With HSE06, we obtain for NbMo$_2$ (space group #129) (remark: doubtful: it includes the strain energy of another functional's geometry) an enthalpy of formation of -0.08 eV per atom.
Calculations on Rb$_2$AuBr$_3$Cl (space group #38) with MS-B86bl (remark: doubtful: it includes the strain energy of another functional's geometry) yield an enthalpy of formation of -1.11 eV per atom.
With SevenNet-0+D3(BJ) (machine-learned potential), we obtain for BaSe$_2$O$_6$ (space group #146) an enthalpy of formation of -1.15 eV per atom.
With PBEsol, we obtain for InGa$_2$As$_3$ (space group #21) an enthalpy of formation of -0.26 eV per atom.